{"formula": "gallium zinc oxide (amorphous, 1 Ga per 5 Zn)", "case": "O atom (bonded to 2 Ga and 1 Zn at 1.83 to 1.97 Å), defect-free, melt-quenched sample 2", "xc": "r²SCAN with semicore states", "remark": "such values missed their lab check; a learned potential made the glass", "C_Q (e²qQ/h) of ¹⁷O [MHz]": 5.32}
{"formula": "Mg-Ge co-doped wurtzite AlN with 4.17% Mg and 4.17% Ge on the cation sites", "case": "0 GPa, Al44Mg2Ge2N48 quasirandom supercell, single configuration", "xc": "LDA", "remark": "the same calculation in r2SCAN+rVV10 missed its lab check", "high-frequency relative permittivity ε∞ perpendicular to c": 4.51, "ε∞ parallel to c": 4.72}
{"formula": "the reaction Mo(N(CH3)2)2(NH2)* → Mo(N(CH3)2)2* + NH2* on Mo/N-terminated β-Mo2N(001)", "xc": "rev-vdW-DF2", "r(Mo···N) of the scissile bond in the transition structure [Å]": 2.51, "absolute value of the transition-state imaginary frequency, frozen slab [cm-1]": 255, "net Bader charge on the adsorbate in the activated complex [e]": -0.79, "ZPVE correction to the forward barrier height [eV]": -0.03}
{"formula": "reaction Co(EtCp)2(g) + 4 SiH3Cl(g) → CoSi2(s) + 2 cyclo[C(CHCH3)CHCHCHCH](g) + 2 SiCl2(g) + 7 H2(g)", "xc": "rev-vdW-DF2", "remark": "this method missed its lab check, putting depositions too far uphill", "ΔE_rxn (electronic) [eV]": 2.85, "Gibbs reaction energy at 200 °C, all gases at 1 bar each [eV]": -1.33, "Gibbs reaction energy at 300 °C, all gases at 1 bar each [eV]": -2.09, "Gibbs reaction energy at 400 °C, all gases at 1 bar each [eV]": -2.85}
{"formula": "ε-AuSn2", "case": "r2SCAN-relaxed structure, a < b < c", "xc": "HSE06 + Boltzmann transport with a constant relaxation time", "remark": "the same calculation in r2SCAN missed its lab check on Hall coefficients for a constant mean free path; the mean Hall coefficient's sign depends on the scattering that is assumed", "low-field Hall coefficient R0 for H ∥ a at T = 295 K [×10⁻¹⁰ m³/C]": 0.758, "ordinary Hall coefficient for B ∥ b and ωcτ ≪ 1 at 295 K (RH < 0 for electrons) [×10⁻¹⁰ m³/C]": -1.85, "ordinary part of the weak-field Hall coefficient at 295 K for H//c (RH < 0 if electron-like) [×10⁻¹⁰ m³/C]": -14.5, "directionally averaged low-field Hall coefficient R0 at T = 295 K [×10⁻¹⁰ m³/C]": -5.20}
{"formula": "baddeleyite-type hafnium dioxide", "case": "H_i–H_i, charge -1, spin 1/2, about Ci symmetry, nucleus: Hf with 7 O at 2.05 to 2.25 Å, 4.62 Å from the atom with the most spin, mean of 2 alike", "xc": "r²SCAN on HSE06 geometries", "remark": "hardly checked against measurements for such a metal; this charge is never the stable one; the orbital term is left out, and may be large; the isotropic part lacks core polarization", "¹⁷⁷Hf isotropic hyperfine parameter a_iso [MHz]": 8.92, "¹⁷⁷Hf anisotropic hyperfine parameter b (A∥ = a + 2b) [MHz]": -0.29}
{"formula": "a-SiO2 with a surface OH coverage of 4.1 per nm²", "case": "reaction Mo(CO)6 → Mo(CO)5* + CO at a full inhibitor layer of butylphosphonic acid (bound by BuPO3H2 + OH* → PC4H10O3* + H2O; 3.4 per nm²), less one molecule per cell,, in-plane cell area 1.45 nm²", "xc": "optB88-vdW//r²SCAN+rVV10", "remark": "not checked against measurements; from a constrained structure, not a true saddle; one patch of a glass that a learned potential made; the slab has a lower form", "ETS − E(separated reactants) [eV]": 1.14, "activation barrier from the adsorbed state [eV]": 2.40, "change in transition-state energy due to the inhibitor (inhibited − uninhibited, most favorable site on each) [eV]": 1.00}
{"formula": "wurtzite gallium(III) nitride", "sg": "P63mc", "case": "Li_Ga defect, charge 0, Cs but nearly C3v symmetry, local vibrational mode: the 4th highest of 5, in a phonon gap", "xc": "r²SCAN", "remark": "its lab check passed, but had no case like this", "Δω_harm (⁷Li → ⁶Li at the defect) [cm-1]": 10.1}
{"formula": "wurtzite AlN", "sg": "P63mc", "case": "interstitial C, charge -2, no free-carrier scattering, 1e20 defects/cm³, averaged over directions", "xc": "r²SCAN + T-matrix and Boltzmann transport", "remark": "this method missed its lab check on dopants that give free carriers; the defect's scattering is probably a little low", "thermal conductivity (lattice part, 200 K) [W/m·K]": 206, "thermal conductivity (lattice part, 400 K) [W/m·K]": 111, "thermal conductivity (lattice part, 600 K) [W/m·K]": 80.0}
{"formula": "otherwise H-passivated Ge(110) surface", "case": "reaction H2Se(g) → SeH* + H* (dissociative adsorption) at two bonded surface atoms (bare Ge and bare Ge), in-plane supercell area 1.36 nm²", "xc": "transition-state theory on RPBE//r²SCAN+rVV10", "remark": "r2SCAN+rVV10 missed its lab check on barriers", "log rate (base 10, s⁻¹ per free site) with the gas at 1 Torr as the initial state, at 300 °C": 0.3, "log rate (base 10, s⁻¹ per free site) with the gas at 1 Torr as the initial state, at 400 °C": 0.5, "log rate (base 10, s⁻¹ per free site) with the gas at 1 Torr as the initial state, at 500 °C": 0.7}
{"formula": "the aqueous cleavage of the Si-O bond of SiH2(OH)-OSiH3 (a cluster model of hydrogen silsesquioxane) by HF", "case": "3 further explicit waters, etchant at 1 mol/L, associative path", "xc": "PBE0-D3(BJ)/SMD//B3LYP-D4", "remark": "this method missed its lab check; in ωB97M-V/SMD it lies below a neighboring minimum, so is no barrier from that side", "free energy of the hydrogen-transfer transition state TS2 with respect to the isolated reactants at 25 °C [kJ mol⁻¹]": 31.7, "relative Gibbs energy of TS3 (Si-O scission, 25 °C, separated reactants = 0) [kJ mol⁻¹]": 33.1}
{"formula": "pristine α-Al2O3(0001)", "case": "surface Al atom (bonded to 3 O, and to N of the adsorbate; 0.5 Å above the adsorbate-free surface's top heavy atom) beside the adsorbed product of the step SiMe3(NMe2) → SiMe3* + NMe2*, adsorbed at an areal density of 0.73/nm²", "xc": "PBEsol ΔSCF on r²SCAN+rVV10 geometries", "remark": "its lab check passed, but had no case like this; the product may have lower forms", "XPS chemical shift of Al 2p3/2 from the substrate component [eV]": -1.43}
{"formula": "bare TiSi2 (001) substrate (C54 phase)", "case": "surface Ti atom (bonded to H and 8 Si, and to C of the adsorbate; level with the adsorbate-free surface's top heavy atom) beside intact adsorbed AlEt3, adsorbed at an areal density of 0.64/nm²", "xc": "PBEsol ΔSCF on r²SCAN+rVV10 geometries", "remark": "its lab check passed, but had no case like this; the thin slab distorts; the surface is metastable, as it has a lower form", "XPS chemical shift of Ti 2p3/2 from the substrate component [eV]": 0.50}
{"formula": "Ce-substituted Pca2₁ HfO2, 12.5% of cation sites", "case": "film orientation (111), 0% biaxial strain, Hf28Ce4O64 simulation cell, one quasi-random structure", "xc": "LDA", "remark": "not checked against measurements", "a-axis length [Å]": 5.214, "lattice parameter b [Å]": 5.037, "lattice constant c [Å]": 5.066}
{"formula": "clean Mo(110)", "case": "reaction MoCl5 → MoCl4* + Cl* at a full inhibitor layer of ethanethiol (bound by EtSH → C2H5S* + ½ H2; 5.9 per nm²), in-plane cell area 1.54 nm²", "xc": "r²SCAN+rVV10", "remark": "not checked against measurements; the inhibitors move aside, over an unknown barrier; the top may be a constrained point on the way into the layer", "ETS − E(separated reactants) [eV]": -1.26}
{"formula": "gaseous SiH3(NiPr2)", "case": "name: (diisopropylamino)silane (DIPAS)", "xc": "CCSD(T)//ωB97X-D3(BJ)", "remark": "not checked against measurements", "IP_vert [eV]": 8.13, "adiabatic ionization energy (AIE) [eV]": 7.73}
{"formula": "interstitial O in amorphous InGaZnO4", "case": "at a site where it rests at charge 0 as a peroxide ion, with O bonded to Zn at 1.94 Å, In at 2.19 Å, and O bonded to In at 2.16 Å, In at 2.20 Å, In at 2.30 Å", "xc": "r²SCAN", "remark": "a learned potential made the glass; not checked against measurements, and a related check on crystals missed; one site in one model", "E(0/2-) - E_VBM [eV]": 0.84}
{"formula": "gaseous [GeEt2]2", "xc": "PBE0-D3(BJ)", "d_Ge-C (central atom-ligand bond) [Å]": 1.974, "intrinsic atomic orbital (IAO) charge of the central Ge atom [e]": 0.38, "QTAIM charge on the central Ge [e]": 0.69, "spacing between the two central atoms [Å]": 2.293}
{"formula": "gallium zinc oxide (amorphous, 5 Ga per 1 Zn)", "case": "O atom (neighbours Ga at 1.79 Å (which has 3 O), Ga at 1.92 Å (5 O), Ga at 2.02 Å (5 O); 3.16 Å from the defect) at an O vacancy holding one H (charge 0; as H on metal; the missing O was bonded to 2 Ga and 1 Zn; nearest metals Ga at 1.8 Å, Ga at 2.0 Å, Zn at 2.4 Å, Ga at 3.1 Å and Ga at 3.1 Å)", "xc": "LAK on r²SCAN geometries", "remark": "not checked against measurements; a learned potential made the glass; this form is never the stable one in HSE06", "isotropic component of the ¹⁷O hyperfine tensor [MHz]": -39.1, "smallest-magnitude principal value of the ¹⁷O hyperfine tensor [MHz]": -23.0, "intermediate-magnitude principal value of the ¹⁷O hyperfine tensor [MHz]": -23.5, "largest-magnitude principal value of the ¹⁷O hyperfine tensor [MHz]": -70.9}
{"formula": "a single Co adatom at an A step (with a square microfacet) of Cu(111)", "xc": "RPBE", "remark": "the same calculation in r2SCAN+rVV10 missed its lab check on metal adatoms", "ΔE_ads at the bottom of the step, from the free atom (negative for exothermic adsorption) [eV]": -3.031}
{"formula": "indium gallium oxide (amorphous, 1 In per 1 Ga)", "case": "O atom (bonded to 1 In and 2 Ga; 3.75 Å from the defect) at an O vacancy holding two H (charge +2; as one H on metal and a hydroxyl; the missing O was bonded to 2 In and 1 Ga; nearest metals Ga at 1.9 Å, In at 2.3 Å, In at 2.3 Å, Ga at 3.6 Å and In at 3.7 Å)", "xc": "LAK on r²SCAN geometries", "remark": "such values missed their lab check; a learned potential made the glass", "C_Q (e²qQ/h) of ¹⁷O [MHz]": 4.76}
{"formula": "the reaction SiCl3N(C(CH3)(NCH3))(CH3)* → SiCl2N(C(CH3)(NCH3))(CH3)* + Cl* on Ru/Si-terminated CsCl-type RuSi(110)", "xc": "optB88-vdW//rev-vdW-DF2", "remark": "the same calculation in rev-vdW-DF2 missed its lab check; an adsorbed state has a lower form, perhaps behind a barrier; a lower, chelated state may have been missed", "forward barrier Ea,fwd, referenced to the adsorbed reactant [eV]": 0.68}
{"formula": "iridium", "sg": "Fm-3m", "case": "under uniaxial tension along [210], all other stress components relaxed", "xc": "r²SCAN", "remark": "past the first instability in r2SCAN", "ΔV/V0 at 8.8% tensile strain [%]": 4.2, "ΔV/V0 at 10% tensile strain [%]": 4.6, "ΔV/V0 at 11.2% tensile strain [%]": 4.9, "ΔV/V0 at 12.5% tensile strain [%]": 5.1}
{"formula": "m-zirconium oxide", "case": "H_i–Nb_Zr, charge -1, C1 symmetry, local vibrational mode: the 3rd highest of 3", "xc": "HSE06 at r²SCAN's lattice", "vibrational frequency in the harmonic approximation [cm-1]": 957}
{"formula": "beta-trisilicon tetranitride", "sg": "P63/m", "case": "V_N–B_Si, ground-state structure at each charge state q", "xc": "DD-r²SCAN", "remark": "not checked against measurements", "defect relaxation volume in charge state +2 at EF = E_VBM [Å^3]": -0.1, "relaxation volume (charge state +2, electron reservoir at the CBM) [Å^3]": 4.4, "linear strain dependence of the formation energy under in-plane biaxial tension on (001), defect charge +2, Fermi level pinned at the valence band edge [meV/%]": -200, "strain derivative of the defect formation energy for uniaxial stress along [100] (tensile strain positive), charge state +2, EF at the VBM, minimum over defect orientations [meV/%]": -94, "max ∂E_form/∂ε for [100] uniaxial stress, tension positive, maximum taken over orientations, charge state q = +2, εF = VBM [meV/%]": -5}
{"formula": "aqueous-phase HF2⁻ attack cleaving the Si–O linkage of a SiF3-OB(OH)2 cluster representing borosilicate glass", "case": "3 additional explicit water molecules, 1 M etchant, associative mechanism", "xc": "ωB97M-V/SMD//B3LYP-D4", "remark": "this method missed its lab check", "electronic part (gas phase) of the Gibbs activation barrier at 25 °C [kJ mol⁻¹]": 43.3, "continuum solvation contribution to the Gibbs energy of activation at 25 °C [kJ mol⁻¹]": -23.5, "ZPE correction to the activation free energy at 25 °C [kJ mol⁻¹]": -1.9, "finite-temperature enthalpy correction to the Gibbs free energy barrier (without ZPVE) at 25 °C [kJ mol⁻¹]": -0.7, "−TΔ‡S (25 °C) [kJ mol⁻¹]": 2.2}
{"formula": "clean (2×2)-reconstructed GaN(0001) with gallium adatoms", "case": "neutral As atom on N's site, in-plane supercell area 1.05 nm²", "xc": "r²SCAN+rVV10", "mean distance from As in the second atomic layer to its bonded host neighbours [Å]": 2.35, "average As–host bond length for As in the sixth atomic layer [Å]": 2.25}
{"formula": "an O vacancy holding two H in amorphous In-Ga-Zn oxide (In:Ga:Zn = 3:1:1)", "case": "mean over sites", "xc": "HSE", "remark": "a learned potential made the glass; not checked against measurements; the RPA puts such levels lower in energy", "E_CBM - E(2+/0) [eV]": -0.87, "(+2/0) charge transition level below the conduction band minimum, after any downhill hop in each charge state [eV]": -0.69}
{"formula": "fourth transition state in the aqueous cleavage of the Si-O bond of Si(OH)F2-OSi(OH)3 (a cluster model of SiO2) by HF2⁻", "case": "3 further explicit waters, etchant at 1 mol/L, associative path; at this point: Si-O breaks", "xc": "B3LYP-D4/C-PCM", "distance between the central Si and the leaving O [Å]": 2.560, "magnitude of the imaginary vibrational frequency [cm-1]": 37}
{"formula": "Ni2Al3", "sg": "P-3m1", "case": "Ti on Al's site, the 1a Al site", "xc": "LAK + defect scattering theory", "remark": "not checked against measurements", "direction-averaged residual resistivity per atomic percent in the dilute limit [μΩ cm per at.%]": 16.1}
{"formula": "the gas-phase reaction HfI4 + C6H5OH → Hf(OC6H5)I3 + HI", "case": "second reactant: a molecular model of a phenolic hydroxyl; surface modeled: an oxidised carbon mask, or a resist", "xc": "r²SCAN-D4//ωB97X-D3(BJ)", "remark": "not checked against measurements", "ΔH_rxn at 298 K [kJ mol⁻¹]": -17.5}
{"formula": "gaseous W(O)Me2", "case": "name: dimethyloxotungsten", "xc": "binary-encounter-Bethe (BEB) theory on Hartree-Fock orbitals with an ωB97M-V threshold", "remark": "not checked against measurements; Hartree-Fock's electronic state may differ from DFT's; a ground state's spin is unsure", "σ_max (total electron-impact ionization) [Å²]": 12.2, "electron kinetic energy at the ionisation cross-section peak (E_peak) [eV]": 76}